r²SCAN+U gives tungsten oxide (WO2) (P4_2/mnm) a shear modulus of elasticity of 99 GPa and an E-modulus of 264 GPa.

r²SCAN gives zinc molybdenum oxide (Zn2MoO5) (C2/m) a calculated energy band gap of 3.11 eV.

r²SCAN+U gives LaNi2NO5 (C2/m) (remark: the magnetic order is undecided) a maximum local moment m_max of 1.65 μB, a magnetic polarization J of 0.00 T, an abs(P(E_F)) of 0.00 % and a ferromagnetic stabilization energy relative to the lowest competing magnetic order of -25 meV per magnetic atom.

r²SCAN gives CaIr2O5 (Cmcm) a mass per unit volume of 8.81 g/cc, an E_compound − E_competing phases of 123 meV/atom and a cohesive energy of 5.24 eV per atom.

r²SCAN predicts that Ca2NF (R-3m) has a shear modulus of elasticity of 48 GPa and an E-modulus of 120 GPa.

r²SCAN+rVV10 gives the (1 0 2) face of mercury indium tin arsenide (HgIn2SnAs4) (I-42m) a surface energy γ of 0.65 J/m2.

r²SCAN predicts that manganese gallium boride (Mn3GaB) (Pm-3m) has a V/N of 13.1 Å³ per atom.

r²SCAN predicts that potassium sodium neptunium oxide (KNaNpO3) (Pmma) has a mass per unit volume of 5.07 g/cc, an E_compound − E_competing phases of 233 meV/atom, a cohesive energy of 4.87 eV per atom and a DOS at E_F of 0.25 per eV per atom.

r²SCAN gives titanium vanadium nitride (Ti3V2N5) (P2/c) a mass per unit volume of 5.64 g/cc, an E_compound − E_competing phases of 42 meV/atom, a cohesive energy of 6.40 eV per atom and a DOS at E_F of 0.38 per eV per atom.

r²SCAN gives barium rhodium selenide (Ba3RhSe5) (P6_3/mcm) (remark: the magnetic order is undecided) a maximum local moment m_max of 0.45 μB, a magnetic polarization J of 0.04 T, an abs(P(E_F)) of 81 % and a ferromagnetic stabilization energy relative to the lowest competing magnetic order of 5 meV per magnetic atom.

r²SCAN gives K2TlBi2F10 (Pmmm) a shear modulus of elasticity of 26 GPa and an E-modulus of 69 GPa.

r²SCAN gives AlTiTaO6 (P321) a V/N of 10.1 Å³ per atom.